First-principles data

Crystal; Symmetry; Theory; Result
Ba3NbVO8; R3m, No. 160; HSE; calculated minimum direct energy gap 5.62 eV
CsTlI2; Fm-3m; HSEsol; "calculated minimum direct energy gap 3.80 eV; calculated band gap with SOC 3.15 eV; theoretical density 6.05 g cm⁻³; formation energy ΔEcp relative to the most competing phases 33 meV atom⁻¹"